First-principles data

crystal; symmetry; theory; ε_misfit on Ge(001) (best match with symmetry retained) [%]; smallest commensurate supercell area on Ge(001) with at most 2% strain [Å²]; misfit strain ε on Ge(001) (optimal simple match with symmetry preserved) [%]; in-plane strain for the best simple epitaxial match to the germanium (001) substrate [%]
Hf7ZrO16; #119; r²SCAN; 12.1; 177; 12.1; 12.1